DFT results

At the PET-OMAD-S+D3(BJ) (machine-learned potential) level, In2SeSH2 (space group P1) (1 + 1 superlattice) (remark: doubtful: it relaxed to a cell whose proportions differ from the given one's by over 8%) shows a GH of 12.68 GPa, a modulus of elasticity (Hill average) of 31.10 GPa, a highest phonon frequency at q = 0 for the cell used in the calculation of 3913 cm^-1 and an isotropic Poisson ratio (VRH) of 0.226.

At the PET-OMat-S (machine-learned potential) level, Hf3Zr3PtPd (space group R-3) (2 + 2 superlattice) shows a GH of 28.94 GPa, a modulus of elasticity (Hill average) of 80.19 GPa, an isotropic Poisson ratio (VRH) of 0.386, a longitudinal sound velocity vl (polycrystalline) of 3.690 km s⁻¹, an isotropic aggregate VS of 1.592 km s⁻¹ and a Debye temperature derived from elastic moduli of 196.7 K.

According to PET-OMat-S (machine-learned potential), ZrSnSe4 (space group I-4) (remark: doubtful: it relaxed to a cell whose proportions differ from the given one's by over 8%) has a GH of 5.16 GPa, a modulus of elasticity (Hill average) of 12.84 GPa, a C11 of 13.13 GPa, a C12 of 1.95 GPa, a C13 of 8.83 GPa and a C33 of 18.46 GPa.

At the PET-OMat-S+D3(BJ) (machine-learned potential) level, AgCuAlGaSe2Te2 (space group P2) (2 + 2 superlattice) shows a GH of 18.98 GPa, a modulus of elasticity (Hill average) of 51.15 GPa, an isotropic Poisson ratio (VRH) of 0.347, a longitudinal sound velocity vl (polycrystalline) of 3.836 km s⁻¹, an isotropic aggregate VS of 1.855 km s⁻¹ and a Debye temperature derived from elastic moduli of 210.5 K.

According to SevenNet-l3i5 (machine-learned potential), Hf2ZrTiC2Si2 (space group P1) (2/2 SL) has a GH of 84.42 GPa, a modulus of elasticity (Hill average) of 213.9 GPa, an isotropic Poisson ratio (VRH) of 0.267, a longitudinal sound velocity vl (polycrystalline) of 5.718 km s⁻¹, an isotropic aggregate VS of 3.225 km s⁻¹ and a Debye temperature derived from elastic moduli of 435.7 K.

At the MACE-MPA-0 (machine-learned potential) level, Y3PTe2 (space group P-3m1) shows a GH of 37.40 GPa, a modulus of elasticity (Hill average) of 94.50 GPa, a C11 of 120.8 GPa, a C12 of 33.74 GPa, a C13 of 50.38 GPa and a C33 of 89.84 GPa.

According to PET-OMat-S (machine-learned potential), Ba2Sr2Hg3Ga (space group Pmm2) (1/1 SL) has a GH of 7.35 GPa, a modulus of elasticity (Hill average) of 19.84 GPa, a highest phonon frequency at q = 0 for the cell used in the calculation of 98.92 cm^-1, an isotropic Poisson ratio (VRH) of 0.349, a longitudinal sound velocity vl (polycrystalline) of 2.225 km s⁻¹ and an isotropic aggregate VS of 1.070 km s⁻¹.

At the PET-OMat-S (machine-learned potential) level, MgZnO2 (space group P4/mmm) (1 + 1 superlattice) shows a GH of 86.56 GPa, a modulus of elasticity (Hill average) of 218.4 GPa, an isotropic Poisson ratio (VRH) of 0.262, a longitudinal sound velocity vl (polycrystalline) of 7.265 km s⁻¹, an isotropic aggregate VS of 4.128 km s⁻¹ and a Debye temperature derived from elastic moduli of 635.3 K.

According to EAM (force field), FeCoPt6 (space group Fm-3m) (1/1 SL) has a GH of 79.21 GPa, a modulus of elasticity (Hill average) of 217.1 GPa, an isotropic Poisson ratio (VRH) of 0.370, a longitudinal sound velocity vl (polycrystalline) of 4.478 km s⁻¹, an isotropic aggregate VS of 2.033 km s⁻¹ and a Debye temperature derived from elastic moduli of 283.7 K.

According to SevenNet-0 (machine-learned potential), BaCrNiAs2 (space group I-4m2) (remark: doubtful: it relaxed to a cell whose proportions differ from the given one's by over 8%) has a GH of 20.90 GPa, a modulus of elasticity (Hill average) of 56.26 GPa, a C11 of 101.9 GPa, a C12 of 45.87 GPa, a C13 of 49.31 GPa and a C33 of 67.11 GPa.

According to PET-OMat-S (machine-learned potential), ordered Ba0.5Sr0.5Sb2 (space group P-1) (2/2 SL) has a GH of 15.38 GPa, a modulus of elasticity (Hill average) of 39.09 GPa, an isotropic Poisson ratio (VRH) of 0.271, a longitudinal sound velocity vl (polycrystalline) of 2.929 km s⁻¹, an isotropic aggregate VS of 1.642 km s⁻¹ and a Debye temperature derived from elastic moduli of 167.1 K.

According to MACE-MPA-0 (machine-learned potential), SrLi2O2 (space group I41/amd) has a GH of 36.28 GPa, a modulus of elasticity (Hill average) of 90.81 GPa, a C11 of 99.64 GPa, a C12 of 17.95 GPa, a C13 of 44.33 GPa and a C33 of 168.3 GPa.

At the MACE-MPA-0 (machine-learned potential) level, Zr6CN2 (space group P-31m) shows a GH of 66.34 GPa, a modulus of elasticity (Hill average) of 170.4 GPa, a C11 of 264.9 GPa, a C12 of 67.24 GPa, a C13 of 72.12 GPa and a C33 of 232.3 GPa.

At the MACE-MPA-0 (machine-learned potential) level, K6OSeS (space group P3m1) (1/1 SL) shows a GH of 12.39 GPa, a modulus of elasticity (Hill average) of 30.99 GPa, a highest phonon frequency at q = 0 for the cell used in the calculation of 284.2 cm^-1, an isotropic Poisson ratio (VRH) of 0.250, a longitudinal sound velocity vl (polycrystalline) of 3.987 km s⁻¹ and an isotropic aggregate VS of 2.301 km s⁻¹.

According to SevenNet-l3i5 (machine-learned potential), PtInSi (space group P4/nmm) has a GH of 12.55 GPa, a modulus of elasticity (Hill average) of 36.03 GPa, a C11 of 128.2 GPa, a C12 of 73.40 GPa, a C13 of 81.49 GPa and a C33 of 114.8 GPa.

According to MACE-MPA-0 (machine-learned potential), Y10BC (space group P2/m) (1/1 SL) has a GH of 22.84 GPa, a modulus of elasticity (Hill average) of 58.58 GPa, an isotropic Poisson ratio (VRH) of 0.282, a longitudinal sound velocity vl (polycrystalline) of 4.111 km s⁻¹, an isotropic aggregate VS of 2.263 km s⁻¹ and a Debye temperature derived from elastic moduli of 246.4 K.

At the MACE-MPA-0 (machine-learned potential) level, Cu2PdAuSn2 (space group P4/nmm) (2/2 SL) shows a GH of 22.88 GPa, a modulus of elasticity (Hill average) of 63.17 GPa, an isotropic Poisson ratio (VRH) of 0.381, a longitudinal sound velocity vl (polycrystalline) of 3.402 km s⁻¹, an isotropic aggregate VS of 1.494 km s⁻¹ and a Debye temperature derived from elastic moduli of 191.5 K.

According to PET-MAD-S 1.6 (machine-learned potential), ordered Mo0.5W0.5Pt2 (space group Pmmm) (1/1 SL) has a GH of 134.9 GPa, a modulus of elasticity (Hill average) of 344.9 GPa, an isotropic Poisson ratio (VRH) of 0.278, a longitudinal sound velocity vl (polycrystalline) of 4.762 km s⁻¹, an isotropic aggregate VS of 2.642 km s⁻¹ and a Debye temperature derived from elastic moduli of 353.9 K.